Computed values

monoclinic HfO2 (P2_1/c), defect pair of oxygen-site fluorine and hafnium-site indium, charge -1, spin 1/2, on the O site with 3 Hf at a mean 2.08 Å, about C1 symmetry, nucleus: O with 2 Hf at 2.01 to 2.02 Å and 1 In at 2.29 Å, 2.29 Å from the atom with the most spin / DD-PBE0 on HSE06 geometries (remark: this charge is never the stable one) / isotropic hyperfine interaction with the oxygen-17 nucleus -41.4 MHz / A_dip(¹⁷O) (A∥ = A_iso + 2A_dip) -4.95 MHz / ¹⁷O quadrupole coupling constant 0.96 MHz / net spin within the atom's Voronoi cell 0.041 electrons
adsorbate-free Cu2O(111), band of the Cu-O stretch of O bonded to three Cu and Hf (mixed with the symmetric Hf-O stretch of O bonded to three Cu and Hf; the higher in wavenumber of 2 such; one mode per cell) at the reacting site after the step HfCl4 → HfCl3* + Cl*, cell area 1.2 nm² / DFT-PBEsol (remark: not checked against measurements; another termination may be more stable; the product may have lower forms) / infrared intensity per cell for polarization perpendicular to the surface 61 km/mol
all-amorphous ZrO2-on-Al2O3 stack, O atom (bonded to 3 Zr at 2.09 to 2.21 Å; 2.5 Å from the defect's centre; 2.7 Å into the amorphous ZrO2 from the interface) at an O vacancy (charge -2; 4.2 Å into the amorphous ZrO2 from the interface) in a stack / HSE06 ΔSCF (remark: atoms' shifts narrowly missed their lab check; one small model of the interface) / O 1s core-level shift relative to the same atom in the defect-free structure -0.47 eV
zinc-blende ZnS (F-43m), Ba on Zn's site / DFT-r2SCAN / number of unpaired electrons in the +2 charge state 0.0 / number of unpaired electrons in the +1 charge state 1 / number of unpaired electrons in the 0 charge state 0.0 / on-site magnetic moment of Ba in the +1 charge state, integrated over the PAW sphere 0.03 μB
Ir(CH2CHCH2)(CO)3* → Ir(CH2CHCH)(CO)3* + H* on Ir(211) precovered with 2.2 CH2CHCH2/nm², surface cell area 1.82 nm² / harmonic transition-state theory on RPBE//rev-vdW-DF2 (remark: may be too fast, as any rise to the separated fragments isn't counted) / decadic logarithm of the reactive sticking coefficient at 300 °C in the absence of blocking by the layer -5.0
excess P atom in non-crystalline Ta50Si20N30, initial guess: largest voids, structure relaxed, mean across sites / PBEsol on r2SCAN geometries (remark: the same calculation in r2SCAN missed its lab check; a learned potential made the glass; the glass settled further at some sites; single hops understate the barrier to diffusion) / minimum single-hop barrier 1.43 eV / transition-state solution energy for the easiest hop, relative to bulk phosphorus 1.24 eV
P21/c monoclinic Hf0.5Zr0.5O2 with cation-site La (12.5%) and anion-site F (6.25%), relaxed lattice parameters and positions (zero stress), one Hf14Zr14La4O60F4 SQS, no configurational averaging / r2SCAN+rVV10 / mean static dielectric constant at fixed strain 19.7 / lowest principal low-frequency permittivity at constant strain, electronic plus ionic 17.5 / intermediate principal component of the static permittivity tensor (clamped) 19.5 / maximum principal static dielectric constant, strain-clamped 22.2
hydroxylated α-Al2O3(0001) surface with 15.3 bridging OH groups per nm², O atom (in C9H21O3Ti; bonded to C and Ti; accepting an H bond from O; one of 3 alike) of the adsorbed product of the step O-H* + Ti(OiPr)4 → O-Ti(OiPr)3* + iPrOH, surface coverage 0.73 nm⁻² / r2SCAN ΔSCF on r2SCAN+rVV10 geometries (remark: not checked against measurements; the product may have lower forms) / core-level O 1s binding-energy shift relative to O bonded to C and Ti in gaseous Ti(OiPr)4 -1.45 eV / initial-state part of the O 1s shift (relative to O bonded to C and Ti in gaseous Ti(OiPr)4) -0.67 eV
rock-salt Zn0.67Mg0.33O with 8.33% Sc substitution and 4.17% compensating cation vacancies (both per cation site), relaxed lattice parameters and positions (zero stress), one Zn26Mg16Sc4O48 SQS, no configurational averaging / r2SCAN+rVV10 (remark: this method missed its lab check) / energy relative to the wurtzite-type (B4) structure -65.1 meV per formula unit
amorphous ternary oxide containing indium and zinc in a mole ratio of 2 to 1, O atom (neighbours Zn at 2.03 Å (which has 4 O), Zn at 2.08 Å (4 O), In at 2.09 Å (5 O), In at 2.17 Å (5 O); 3.36 Å from the defect) at an O vacancy (charge +2; the missing O was bonded to 3 In; nearest metals In at 2.0 Å, In at 2.3 Å, Zn at 3.3 Å, In at 3.3 Å and In at 3.6 Å), broadening = 1 eV, energy calibrated to expt. ZnO peak / r2SCAN with a full core hole (remark: such values missed their lab check; a learned potential made the glass; the structure isn't a minimum in HSE06; includes a lasting rearrangement of the glass) / O K-edge XANES peak energy (peak 5 of 5) 546.2 eV
amorphous multicomponent oxide with In, Ga and Zn cations in a mole ratio of 3:2:1, Ga atom (neighbours O at 1.88, 1.91, 1.91 and 2.00 Å; H at 1.69 Å; nearest metal Zn at 2.91 Å; 1.69 Å from the defect) at interstitial H (charge -1; as H on metal; nearest metals Ga at 1.7 Å, In at 2.1 Å, In at 2.1 Å, In at 2.9 Å and Ga at 3.2 Å) / DFT-r2SCAN (remark: not checked against measurements; a learned potential made the glass; usually not the lowest form at this charge; without the cell's charged background, about 0.2 eV higher per unit of positive charge; with the core hole its sign may differ) / initial-state ΔBE(Ga 1s) vs. the Ga mean in the defect-free film 0.05 eV / Ga 1s binding energy shift in the initial-state approximation, relative to the same atom without the defect -0.10 eV
bcc Ta, defect pair of a vanadium substitutional and the vacancy, ground-state configuration along the migration path / RPBE / solute local moment 0.0 μB / defect-induced magnetic moment change ΔM 0.0 μB
gaseous InAsC12H28, the monomer of In2(C8H18As)2(Et)4 (C8H18As has SMILES CC(C)(C)[As-]C(C)(C)C), from the solid, SG P2/c, 2 formula units in the primitive cell / rev-vdW-DF2 / lowest harmonic frequency 18 cm-1
ZnTe (F-43m), Pd on Zn's site, with the pure elements as reservoirs / DFT-HSE06 (remark: a hybrid suits this metal reservoir poorly; not checked against measurements) / formation energy with the Fermi level at midgap 1.22 eV / lowest-formation-energy charge state at midgap -1 e / E_f(q = +1, EF = E_VBM) 1.55 eV / E_f(q = 0, EF = E_VBM) 1.61 eV / E_f(q = -1, EF = E_VBM) 2.38 eV / E_f(q = -2, EF = E_VBM) 3.98 eV
C on Si's site with added H near the interface of SiO2 on Si0.75Ge0.25(001) strained to Si, 3.5 Å deep in Si0.75Ge0.25, measured from interface 1 / TASK (remark: one site in one model; shallow levels aren't counted) / charge state with minimum formation energy at the Si0.75Ge0.25 VBM 0.00 e / equilibrium charge state with EF at the conduction band edge of Si0.75Ge0.25 -1 e
gas-phase reaction of Rh(hfac)(CO)2 with CH4 to give RhH(hfac)(CH3)(CO)2, hfac: hexafluoroacetylacetonate / ωB97M-V//ωB97X-D3(BJ) / Eckart tunneling coefficient of the highest-lying transition state at 100 °C 2 / Eckart tunneling coefficient of the highest-lying transition state at 200 °C 1.5 / Eckart tunneling coefficient of the highest-lying transition state at 300 °C 1.3 / Eckart tunneling coefficient of the highest-lying transition state at 400 °C 1.2
otherwise H-covered Ge(110), reaction Br* + H* → HBr(g) (recombinative desorption) at two top atoms that face each other across a trough (Ge-Br and Sn-H), 1.36 nm² cell / HSE06-D3(BJ)//r2SCAN+rVV10 (remark: r2SCAN+rVV10 missed its lab check on barriers; no saddle was found) / activation barrier 2.34 eV / overall barrier height, largest energy difference between any state and a later, higher one, counting desorption 2.34 eV
HfAl2O5 in non-crystalline form, reaction Al-O + H2 → Al-H + H-O of one molecule with one Al-O bond, one scissile bond of 1.73 Å chosen for a low-energy product, 4 O around the attacked Al, 3 Al around the leaving O at 116° and 125° to the scissile bond / PBE0-D3(BJ) on r2SCAN+rVV10 geometries (remark: barely checked against measurements; a learned potential made the glass; probably about 0.2 eV too low, to judge by coupled cluster on molecules; the search is unsure in glasses with a metal; the attacked bond doesn't fully break) / reaction barrier measured from the free molecule and the empty glass 1.35 eV / barrier to reaction from the molecule's energetically most favourable state beside the bond 0.96 eV
unsupported (101) nanosheet comprising 6 cationic layers of t-Hf0.5Zr0.5O2 (P42/nmc), Miller indices for a 3.6 × 3.6 × 5.2 Å cell, alternate Hf and Zr planes, bare, 2 Sc_Hf and 1 V_O per 45 Å² of cell area, dopants placed mid-slab / one-shot HSE06 on r2SCAN+rVV10 orbitals and geometries (remark: not checked against measurements; the doped film is only metastable; includes a rearrangement of a face) / scandium dissolution energy (bixbyite Sc2O3 in, monoclinic HfO2 out) 0.325 eV per Sc
bare Pt(111) surface, C atom (in CH3Al; bonded to 3 H and Al) of reacted AlMe3 (split into CH3Al (on Pt) and 2 × CH3 (on Pt)), surface coverage 0.94 nm⁻² / r2SCAN on r2SCAN+rVV10 geometries (remark: other products may be lower) / net Bader charge of the carbon atom in the ground state -0.76 e / final-state partial charge on C from Bader analysis, including the charge of the core hole -1.37 e / Bader electron gain ΔN of the adsorbate in response to core ionization (overestimates the transferred charge) 0.59
Al-substituted wurtzite ZnO (cation-site fraction 8.33%) with compensating cation vacancies (cation-site fraction 4.17%), stress-free, single Zn42Al4O48 special quasirandom structure, collective polarization reversal through the hexagonal-BN-like intermediate / DFT-r2SCAN (remark: not checked against measurements) / activation barrier for ferroelectric switching 93.3 meV per formula unit / energy difference between the reversed and initial states at fixed dopant positions 0.1 meV per formula unit
WF6 adsorbed on diamond(111), with one H on each top C atom, coverage 1.14 per nm², intact / r2SCAN+rVV10 (remark: the gap nearly closes, so it's sensitive to the cell and method) / Bader net charge on the adsorbed molecule or its fragments -0.30 e / E_vac(after adsorption) − E_vac(before adsorption) 1.35 eV / adsorbate magnetic moment, Hirshfeld spin analysis, magnitude 0.27 μB
CoSi2 (Fm-3m), (211) facet, fluorite structure, 16.3 Å thick slab, relaxed (1×1) surface cell, cleaved between atomic planes 1.08 Å apart, Co/Si-terminated on both sides, Co atom 0.09 Å below the topmost atom / DFT-r2SCAN / outward displacement from the ideal bulk position -0.30 Å / lateral displacement relative to the bulk-terminated position 0.59 Å / QTAIM atomic charge -0.77 e / minimum Co-Si distance 2.164 Å
elementary step RhCl(CO)2* + * → Rh(CO)2* + Cl* on Rh(100) / harmonic transition-state theory on r2SCAN+rVV10//rev-vdW-DF2 (remark: the same calculation in rev-vdW-DF2 missed its lab check on barriers; it probably has a faster way to split) / log10(k1/s⁻¹), forward step, T = 200 °C 11.8 / log10(k1/s⁻¹), forward step, T = 300 °C 11.9 / log10(k1/s⁻¹), forward step, T = 400 °C 12.0 / log10(k_rev/s⁻¹) at 300 °C, per site at unit coverages 6.9 / log10 of the reaction probability per gas-surface collision at 300 °C 0.0